Compound & Symmetry & Case & Functional & Electron work function [eV] & lab value \\
\hline
molybdenum monocarbide (MoC) & P63/mmc, #194 & (10-10) facet, 12.6 Å thick film & rVV10 & 4.71 & MoC (phase not stated): work function = 3.8 eV \\
HfTaC2(11-20) surface & R-3m, #166 & 7.9 Å thick film & LDA & 3.99 & - \\